Computed values

At the r²SCAN level, GaAs (F-43m) with Hf on 3.12% of the Ga sites (6.9×10²⁰ cm⁻³) (periodic array of neutral dopants, at the undoped r2SCAN lattice, site symmetry -43m) (remark: not checked against measurements) shows a mean nearest-neighbor distance of Hf of 2.564 Å, a displacement of Hf from the lattice site of 0.00 Å, a magnetic moment per dopant of 0.87 μB and a mean nearest-neighbor distance of the replaced atom in the undoped host of 2.454 Å.